Calculated properties

We ran r²SCAN+rVV10 on AgCuHgSiS4 (I-4) and found that its crystallographic density D_x is 5.37 g/cm3 and its energy relative to the most stable decomposition products is -3 meV per atom.
When CdCu2Nd2 (Cmmm, No. 65) is calculated with r²SCAN, the crystallographic density D_x is 7.65 g/cm3, the energy relative to the most stable decomposition products is -2 meV per atom and the Fermi-level density of states is 0.77 per eV per atom.
We ran r²SCAN+rVV10 on ZnAlSbTe (Pmn21) and found that its crystallographic density D_x is 4.95 g/cm3, its energy relative to the most stable decomposition products is 9 meV per atom and its E_coh is 3.06 eV atom⁻¹.
We ran r²SCAN on Al8Fe4Nb (I4/mmm, No. 139) and found that its crystallographic density D_x is 4.93 g/cm3, its energy relative to the most stable decomposition products is 23 meV per atom, its E_coh is 4.44 eV atom⁻¹ and its Fermi-level density of states is 0.44 per eV per atom.
When CsAsF4 (P21) is calculated with r²SCAN, the crystallographic density D_x is 3.76 g/cm3, the energy relative to the most stable decomposition products is -16 meV per atom and the E_coh is 3.76 eV atom⁻¹.
We ran r²SCAN on scheelite-type AgTcO4 (I41/a) and found that its crystallographic density D_x is 5.52 g/cm3, its energy relative to the most stable decomposition products is -155 meV per atom and its E_coh is 4.63 eV atom⁻¹.
When Bi2CoTi4 (I4/mcm, No. 140) is calculated with r²SCAN, the crystallographic density D_x is 8.18 g/cm3, the energy relative to the most stable decomposition products is -31 meV per atom, the E_coh is 4.33 eV atom⁻¹ and the Fermi-level density of states is 0.53 per eV per atom.
When BaK2O2 (P-3m1, No. 164) is calculated with r²SCAN+rVV10, the crystallographic density D_x is 3.96 g/cm3, the energy relative to the most stable decomposition products is 40 meV per atom and the E_coh is 3.77 eV atom⁻¹.
We ran r²SCAN on Be2MgSe3 (Cmc21, No. 36) and found that its crystallographic density D_x is 3.89 g/cm3, its energy relative to the most stable decomposition products is 34 meV per atom and its E_coh is 3.90 eV atom⁻¹.
We ran r²SCAN on Sn3O4 (P42/mbc, No. 135) and found that its crystallographic density D_x is 5.95 g/cm3 and its E_coh is 4.59 eV atom⁻¹.
We ran r²SCAN on orthorhombic TiCaO3 (Pnma, No. 62) and found that its crystallographic density D_x is 4.05 g/cm3, its energy relative to the most stable decomposition products is -32 meV per atom and its E_coh is 6.51 eV atom⁻¹. Measurements on it find a density of 4.1 g/cm³ (293 K).
When Rh2Ni (Immm, No. 71) is calculated with r²SCAN, the crystallographic density D_x is 11.40 g/cm3, the energy relative to the most stable decomposition products is 41 meV per atom, the E_coh is 5.14 eV atom⁻¹ and the Fermi-level density of states is 1.39 per eV per atom.